First-principles data

## α-alumina, Zr–F defect pair ($\mathrm{Zr_{Al}}$–$\mathrm{F_{O}}$), charge -1, spin 1/2, about C1 symmetry, nucleus: Al with 5 O at 1.81 to 2.06 Å, 2.67 Å from the atom with the most spin
HSE06 hybrid DFT results
remark: the isotropic part lacks core polarization
²⁷Al principal hyperfine constant A$_{ii}$ (smallest in magnitude): 103 MHz
intermediate-magnitude principal component of A(²⁷Al): 103 MHz
largest-magnitude principal value of the ²⁷Al hyperfine tensor: 130 MHz

## 2H-aluminum nitride, Li dopant on an Al site ($\mathrm{Li_{Al}}$), charge -1, spin 1/2, about C3v symmetry, nucleus: Al with 4 N at 1.89 to 1.91 Å, 2.83 Å from the atom with the most spin
HSE06 hybrid DFT results
remark: the isotropic part lacks core polarization
²⁷Al principal hyperfine constant A$_{ii}$ (smallest in magnitude): 5.02 MHz
intermediate-magnitude principal component of A(²⁷Al): 5.02 MHz
largest-magnitude principal value of the ²⁷Al hyperfine tensor: 6.16 MHz